- Sc2TaPt5 (space group P4/mmm): PBE formation energy per atom -0.92 eV per atom
- Fe2Se2Cl15 (space group P-1): r2SCAN+rVV10 formation energy per atom -0.70 eV per atom
- monoclinic FeBrF (space group C2/m, No. 12): r2SCAN+rVV10 formation energy per atom -1.47 eV per atom
- tetragonal PaTiAsH (space group P4/nmm, No. 129): r²SCAN formation energy per atom -0.79 eV per atom
- CrNiAgF6 (space group F-43m): PBE formation energy per atom -1.93 eV per atom
- Co5CeP3 (space group Cmcm): r²SCAN formation energy per atom -0.72 eV per atom
- orthorhombic ordered Cs$_{0.6}$Li$_{0.4}$F (space group Amm2, No. 38): r²SCAN formation energy per atom -2.83 eV per atom
- monoclinic Fe$_2$Se$_3$ (space group Cc, No. 9): r²SCAN formation energy per atom -0.31 eV per atom
- BeZrN2 (space group Pnma): r²SCAN formation energy per atom -1.52 eV per atom
- hexagonal LuCoGa (space group P-62m, No. 189): r²SCAN formation energy per atom -0.40 eV per atom
- triclinic PbSb(BF$_4$)F$_6$ (space group P1, No. 1): r2SCAN+rVV10 formation energy per atom -2.73 eV per atom
- orthorhombic MoB$_2$O$_6$ (space group Pmn2$_1$, No. 31): r²SCAN formation energy per atom -2.30 eV per atom
- monoclinic Mg$_3$SiS$_4$Br$_2$ (space group P2$_1$, No. 4): r²SCAN formation energy per atom -1.42 eV per atom
- monoclinic EuBiO$_4$ (space group P2/c, No. 13): r2SCAN+rVV10 formation energy per atom -1.99 eV per atom
- Pb2OI2 (space group P21/m): r2SCAN+rVV10 formation energy per atom -0.92 eV per atom
- orthorhombic B$_2$TeSe$_2$ (space group Cmcm, No. 63): r2SCAN+rVV10 formation energy per atom 0.11 eV per atom
- tetragonal CsICl (space group I4/mmm, No. 139): r2SCAN+rVV10 formation energy per atom -1.47 eV per atom
- LaMn3Rh4O12 (space group Im-3): r2SCAN+U formation energy per atom -1.77 eV per atom
- tetragonal ZrCo$_4$Ge$_2$ (space group P4$_2$/mnm, No. 136): r²SCAN formation energy per atom -0.29 eV per atom
- FeAu(CO3)2 (space group P-1): r2SCANh formation energy per atom -1.20 eV per atom
- monoclinic Cs$_2$Ta$_3$I$_5$Cl$_4$ (space group C2/m, No. 12): rev-vdW-DF2 formation energy per atom -1.18 eV per atom
- MgVICl3 (space group P2/m): r2SCAN+U formation energy per atom -1.60 eV per atom
- orthorhombic CsTi$_2$Te$_3$ (space group Cmcm, No. 63): r²SCAN formation energy per atom -0.95 eV per atom
- rhombohedral UB$_2$C (space group R-3m, No. 166): PBE formation energy per atom -0.39 eV per atom